First-principles data

r²SCAN+SOC predicts that Na substituting for Ta in TaGe2 (P6222) (16.7% Na) has an electronic density of states near the Fermi level (within about 0.4 eV) of 0.319 states/eV per atom.

rMS-RPBEl gives the Ti_Zr defect in AuNi2Zr2 (P4/mbm, No. 127) (1 of 12 replaced) an electronic density of states near the Fermi level (within about 0.4 eV) of 0.685 states/eV per atom.

BEEF-vdW predicts that Sc2CS (R-3m, No. 166) has an electronic density of states near the Fermi level (within about 0.4 eV) of 0.080 states/eV per atom.

HSEsol gives IrCr (P-6m2, No. 187) an electronic density of states near the Fermi level (within about 0.4 eV) of 0.648 states/eV per atom.

HISS predicts that the V_Pd (q = 0) defect (12-fold site) in Cu2Pd6Ge (P-62m, No. 189) (cell size N_atoms = 27) has an electronic density of states near the Fermi level (within about 0.4 eV) of 0.283 states/eV per atom.

HSE06 gives Cd substituting for Ca in CaMgNi2In4 (Amm2) (1 in 4) an electronic density of states near the Fermi level (within about 0.4 eV) of 0.324 states/eV per atom.

HSE06 predicts that the O_N defect (site 1 of 2) in Ta3CN2 (P-6m2, No. 187) (1 of 16 replaced) has an electronic density of states near the Fermi level (within about 0.4 eV) of 0.254 states/eV per atom.

MS-B86bl predicts that Pt substituting for Ir in L12 TaIr3 (Pm-3m) (1 in 24) has an electronic density of states near the Fermi level (within about 0.4 eV) of 0.371 states/eV per atom.

HISS gives CaIn2SnBi2 (Pmc21) an electronic density of states near the Fermi level (within about 0.4 eV) of 0.337 states/eV per atom.

PBEsol predicts that Au2In3Sb2P3 (Cm, No. 8) has an electronic density of states near the Fermi level (within about 0.4 eV) of 0.460 states/eV per atom.

rev-vdW-DF2 gives the Ti_Ta (q = 0) defect in Ir2TaTi5 (P-4m2, No. 115) (cell size N_atoms = 32) an electronic density of states near the Fermi level (within about 0.4 eV) of 1.240 states/eV per atom.

rVV10 predicts that W3TaS4Se4 (Cm, No. 8) has an electronic density of states near the Fermi level (within about 0.4 eV) of 0.300 states/eV per atom.